Calculated properties

SnGeSSe3 (P2_1/m, No. 11), sheet, 1 layer thick by rVV10 -> energy of formation -0.1 eV/atom
ordered BaIn2.5Al1.5 (P-4m2, No. 115) by TM (remark: doubtful: it includes the strain energy of another functional's geometry) -> energy of formation -0.3 eV/atom